First-principles data

| compound | space group | case | theory | result |
|---|---|---|---|---|
| Ta3Cr2 | I4/mmm, tetragonal | - | PBEsol | lowest optical phonon at the zone centre (negative if imaginary) 60.14 cm⁻¹ |
| B2NP | Pmn2_1, orthorhombic | at 3 GPa | PBEsol | lowest optical phonon at the zone centre (negative if imaginary) 201.4 cm⁻¹; mean lattice thermal conductivity at 300 K 99.30 W/(m K); mean lattice thermal conductivity at 300 K with a single isotope of each element 106.3 W/(m K) |
| B2PSb | C2/m, monoclinic | - | r2SCAN | lowest optical phonon at the zone centre (negative if imaginary) -197.3 cm⁻¹ |
| V2CO | R3m, rhombohedral | - | PET-OMAD-S (machine-learned potential) | lowest optical phonon at the zone centre (negative if imaginary) 230.1 cm⁻¹ |
| BaAg2Al3 | P6/mmm, hexagonal | - | PET-OMat-S (machine-learned potential) | lowest optical phonon at the zone centre (negative if imaginary) 82.40 cm⁻¹ |
| In2CdF4 | I4/mmm, tetragonal | +3.6% biaxial strain in the (001) plane | optB88-vdW | lowest optical phonon at the zone centre (negative if imaginary) 48.94 cm⁻¹ |
| C6N6O3 | P63/m | at 4 GPa | rVV10 | lowest optical phonon at the zone centre (negative if imaginary) 84.97 cm⁻¹ |
| TiNbVW | F-43m | - | MACE-MPA-0 (machine-learned potential) | lowest optical phonon at the zone centre (negative if imaginary) 151.2 cm⁻¹ |